{"formula": "monoclinic O2Zr", "case": "O–Hf complex (O_{i}–Hf_{Zr}), charge -2, atom: O with 3 Zr at 2.09 to 2.19 Å and 5 O at 2.36 to 2.62 Å, part of the defect", "xc": "r²SCAN ΔSCF", "remark": "such values missed their lab check", "O 1s core-level binding energy shift relative to the average over O sites in the perfect crystal [eV]": -1.34, "initial-state O 1s binding-energy shift with respect to the O site average in the pristine crystal [eV]": -1.15, "final-state term of the O 1s CLS (referenced to the mean of all O sites in the defect-free bulk) [eV]": -0.19}
{"formula": "non-crystalline In–Ga–Zn oxide with [In]:[Ga]:[Zn] = 2:3:1", "case": "O atom (of a hydroxyl; neighbours In at 2.22 Å (which has 6 O), In at 2.23 Å (6 O), In at 2.27 Å (6 O); H at 0.989 Å; 0.99 Å from the defect) at interstitial H (charge -1; as a hydroxyl; nearest metals In at 2.6 Å, In at 2.7 Å, In at 2.7 Å, In at 2.8 Å and In at 2.9 Å)", "xc": "r²SCAN ΔSCF", "remark": "a learned potential made the glass; it may ionize in a larger cell; metals trap two of the electrons, and in HSE06 such forms are almost never as stable as charge +1; includes a lasting rearrangement of the glass; without the cell's charged background, about 0.2 eV higher per unit of positive charge", "core-electron binding energy shift ΔCEBE of O 1s from the O mean in the defect-free film [eV]": 0.61}
{"formula": "unfunctionalized (0001) face of hexagonal La2O3", "case": "surface O atom (bonded to 4 La; 0.8 Å below the adsorbate-free surface's top heavy atom) beside intact adsorbed HfCl4, adsorbed at an areal density of 0.83/nm²", "xc": "r²SCAN ΔSCF on r²SCAN+rVV10 geometries", "remark": "its lab check passed, but had no case like this; the substrate's O line converged slowly; a little less sure, as it converged slowly", "ΔBE(O 1s) vs. the substrate peak [eV]": -0.09, "O 1s final-state shift vs. the substrate line [eV]": 0.14}
{"formula": "amorphous indium-gallium oxide (1:1 In:Ga)", "case": "O atom (of a hydroxyl; neighbours Ga at 1.81 Å (which has 4 O), Ga at 1.90 Å (4 O); H at 1.016 Å; 1.02 Å from the defect) at interstitial H (charge -1; as a hydroxyl; nearest metals Ga at 2.4 Å, Ga at 2.6 Å, Ga at 2.6 Å, In at 2.7 Å and In at 3.4 Å)", "xc": "LAK ΔSCF on r²SCAN geometries", "remark": "a learned potential made the glass; metals trap two of the electrons, and in HSE06 such forms are almost never as stable as charge +1; without the cell's charged background, about 0.2 eV higher per unit of positive charge", "core-electron binding energy shift ΔCEBE of O 1s from the O mean in the defect-free film [eV]": 1.90}
{"formula": "amorphous gallium-zinc oxide (1:5 Ga:Zn)", "case": "O atom (neighbours Ga at 1.87 Å (which has 4 O), Zn at 1.99 Å (4 O), Zn at 2.01 Å (3 O), Zn at 2.05 Å (5 O); 3.15 Å from the defect) at an O vacancy holding one H (charge +1; as H on metal; the missing O was bonded to 2 Ga and 1 Zn; nearest metals Ga at 1.7 Å, Zn at 2.0 Å, Ga at 2.9 Å, Zn at 3.1 Å and Ga at 3.4 Å)", "xc": "HSE06 ΔSCF on r²SCAN geometries", "remark": "not checked against measurements; a learned potential made the glass; without the cell's charged background, about 0.2 eV higher per unit of positive charge", "core-electron binding energy shift ΔCEBE of O 1s from the O mean in the defect-free film [eV]": 0.42}
{"formula": "amorphous indium-gallium oxide (2:1 In:Ga)", "case": "O atom (of a hydroxyl; neighbours Ga at 1.87 Å (which has 5 O), In at 2.16 Å (6 O); H at 0.994 Å; 0.99 Å from the defect) at interstitial H (charge -1; as a hydroxyl; nearest metals Ga at 2.4 Å, In at 2.6 Å, Ga at 2.8 Å, In at 3.0 Å and In at 3.1 Å)", "xc": "LAK ΔSCF on r²SCAN geometries", "remark": "a learned potential made the glass; metals trap two of the electrons, and in HSE06 such forms are almost never as stable as charge +1; without the cell's charged background, about 0.2 eV higher per unit of positive charge", "core-electron binding energy shift ΔCEBE of O 1s from the O mean in the defect-free film [eV]": 1.26}
{"formula": "monoclinic Ga2O3", "case": "Zn–S complex (Zn_{Ga}–S_{O}), charge +3, on the Ga site with 6 O at 1.94 to 2.08 Å and the O site with 4 Ga at 1.87 to 2.07 Å, atom: O with 1 S at 1.59 Å and 1 Ga at 1.93 Å, 1.6 Å from the defect", "xc": "PBEsol ΔSCF on r²SCAN geometries", "remark": "such values missed their lab check", "O 1s binding energy shift with respect to the corresponding site in the pristine bulk [eV]": 2.74, "O 1s core-level binding energy shift relative to the average over O sites in the perfect crystal [eV]": 2.52}
{"formula": "SiO2-on-silicon system with (111) substrate orientation", "case": "O atom (bonded to 2 Si at 1.62 to 1.65 Å with an angle of 137°; 3.8 Å from the defect's centre; 0.5 Å into the amorphous SiO2 from the interface) at a Si dangling bond (backed by three Si, a centre of the Pb family) (charge +1; 1.5 Å into the Si from the interface) in a stack", "xc": "HSE06 ΔSCF", "remark": "atoms' shifts narrowly missed their lab check; one small model of the interface", "O 1s BE shift vs. the same atom without the defect [eV]": 0.36}